compound	space group	case	method	remark	result
Hf2GeSi3N8	Cm, No. 8	-	DFT (LDA)	-	V/N 10.2 Å³ per atom
ordered GaTe0.5Se0.5	P3m1, No. 156	sheet, N = 3 layers	r²SCAN+rVV10	doubtful	electron affinity (EA) 4.77 eV